Calculated properties

Task: estimate the DFT-HSE06 result for Cl incorporated on the Te sublattice in ordered W0.75Mo0.25Se1.5Te0.5 (#8) (1 in 4) (remark: doubtful: it includes the strain energy of another functional's geometry).
Answer: substitution energy 0.26 eV

Task: estimate the DFT-PBEsol result for Ga incorporated on the Sn sublattice in Pd2CuSn (#123) (1 in 8).
Answer: substitution energy -0.27 eV

Task: estimate the DFT (LDA) result for Ni substituting for Au in delta-AuSn (P63/mmc) (1 in 16) (remark: doubtful: it includes the strain energy of another functional's geometry).
Answer: substitution energy 0.03 eV

Q: What does r²SCAN+D3(BJ) give for Cd incorporated on the Sn sublattice (site 3 of 3) in Sr2MgPt2Sn3 (#8) (1 in 12)?
A: The substitution energy is 0.72 eV.

Task: estimate the DFT-PBEsol result for H substituting for O (4-fold site) in HfO2 (Pca21) (1 in 16).
Answer: substitution energy 5.96 eV

Q: What does optB88-vdW give for Na substituting for Sb in Cu3SbS4 (Pmn21) (1 in 4) (remark: doubtful: it includes the strain energy of another functional's geometry)?
A: The substitution energy is -0.90 eV.

Q: What does DFT-HSE06 give for Ti incorporated on the Zr sublattice in Zr2MoFe3 (#166) (1 in 12) (remark: doubtful: it includes the strain energy of another functional's geometry)?
A: The substitution energy is 0.19 eV.

Q: What does DFT-HSE06 give for Mo incorporated on the Ta sublattice in TiSi3TaC5 (#156) (1 in 4) (remark: doubtful: it includes the strain energy of another functional's geometry)?
A: The substitution energy is 1.02 eV.

Q: What does DFT-PBEsol give for Ti substituting for Zr (14-fold site) in Zr5Al2Sn (Fmmm) (1 in 20)?
A: The substitution energy is 0.24 eV.

Q: What does r²SCAN+SOC give for P substituting for As (site 1 of 2) in Cd2Sn2As3Sb (C2) (1 in 12) (remark: doubtful: it includes the strain energy of another functional's geometry)?
A: The substitution energy is 0.08 eV.

Q: What does DFT-HSE06 give for Cl substituting for F in RbH2OF (Pnma) (1 in 8)?
A: The substitution energy is 1.83 eV.

Q: What does DFT-PBEsol give for Zn substituting for Al (site 1 of 2) in Ti3TaAl4 (C2/m) (1 in 16)?
A: The substitution energy is 0.43 eV.

Task: estimate the BLYP result for Sb substituting for Ge (next to 2 Ge and 2 Si) in SiGe (R3) (1 in 16) (remark: doubtful: it includes the strain energy of another functional's geometry).
Answer: substitution energy 0.56 eV

Task: estimate the PET-OMAD-S (machine-learned potential) result for Sn incorporated on the Ti sublattice (site 4 of 4) in ordered Hf0.25Zr0.5Ti1.25N (#25) (1 in 15).
Answer: substitution energy 3.21 eV

Q: What does MS1 give for Pt substituting for Cu in B2 PdCu (Pm-3m) (1 in 16) (remark: doubtful: it includes the strain energy of another functional's geometry)?
A: The substitution energy is 0.44 eV.

Q: What does DFT-r2SCAN give for Cu substituting for Rh in V7Rh (Im-3m) (1 in 4)?
A: The substitution energy is 2.01 eV.

Task: estimate the DFT-HSE06 result for Y incorporated on the Eu sublattice in EuPt4In (#216) (1 in 4) (remark: doubtful: it includes the strain energy of another functional's geometry).
Answer: substitution energy -1.14 eV

Q: What does SOGGA give for O incorporated on the N sublattice in La2ZnN2 (#139) (1 in 10) (remark: doubtful: it includes the strain energy of another functional's geometry)?
A: The substitution energy is -2.90 eV.

Task: estimate the BEEF-vdW result for Ni incorporated on the Rh sublattice in Mg2RhSn (#194) (1 in 8) (remark: doubtful: it includes the strain energy of another functional's geometry).
Answer: substitution energy 0.68 eV

Q: What does DFT-HSE06 give for Na incorporated on the Ca sublattice in calcium scandium oxide (CaSc2O4) (#63) (1 in 6) (remark: doubtful: it includes the strain energy of another functional's geometry)?
A: The substitution energy is 5.58 eV.

Q: What does DFT-HSE06 give for O incorporated on the N sublattice in LiCa2NSe (#123) (1 in 8)?
A: The substitution energy is -2.93 eV.

Q: What does DFT-r2SCAN give for Ge substituting for Sn (4-fold site) in SrMg2Sn2 (Cmme) (1 in 12) (remark: doubtful: it includes the strain energy of another functional's geometry)?
A: The substitution energy is 0.17 eV.

Task: estimate the PET-MAD-S 1.6 (machine-learned potential) result for Li substituting for Ga in Ca2GaAl2 (C2/m) (1 in 6).
Answer: substitution energy 1.27 eV

Q: What does DFT-r2SCAN give for Pt incorporated on the Rh sublattice in CdRh2O4 (#141) (1 in 8) (remark: doubtful)?
A: The substitution energy is 2.07 eV.